| Formula | Case | Functional | Remark | Mean bond length of F bound to 1 cation (at the polarization's negative face) [Å] | Mean Bader charge of F bound to 1 cation (at the polarization's negative face) [e] | Average metal–fluorine bond distance for F bonded to 2 cations at the negatively poled surface [angstrom] | Mean Bader charge q_B of fluorine with 2 cation neighbours at the negatively polarised face [e] | Average metal–fluorine bond distance for F bonded to 3 cations at the negatively poled surface [angstrom] | Mean Bader charge q_B of fluorine with 3 cation neighbours at the negatively polarised face [e] |
|---|---|---|---|---|---|---|---|---|---|
| free-standing (011)-oriented film of polar orthorhombic HfO2 (Pmn21, 5 cation layers thick) | indexed on a 3.4 × 5.1 × 3.8 Å cell, with 2 × (O replaced by 2 F) on each face per 43 Å² cell, faces named by its polarization as cut | r²SCAN+rVV10 | not checked against measurements; the film left that phase as it relaxed, and what it became depends on the search | 1.92 | -0.69 | 2.16 | -0.74 | 2.20 | -0.77 |